First-principles data

## Si vacancy near the interface of SiO2 on 4H-SiC(11-20), in 4H-SiC, 5.3 Å from interface 2, site coordinated by 4 C
HSE06 results
remark: one site in one model; the defect moves or rebonds away from this site; this method missed its lab check; includes rebonding
vertical level above valence band of 4H-SiC (charge +1 to 0): 2.65 eV
relaxation energy after the vertical transition (charge +1 to 0): 0.72 eV
vertical level above valence band of 4H-SiC (charge 0 to +1): 1.33 eV
relaxation energy after the vertical transition (charge 0 to +1): 0.60 eV
mass-weighted displacement ΔQ between the charge states (+1/0): 11.4 amu^½ Å